Calculated properties

Ta5Mo in Cmmm, (010) surface, 20.8 Å film by r2SCAN+rVV10+SOC -> surface energy 3.03 J/m2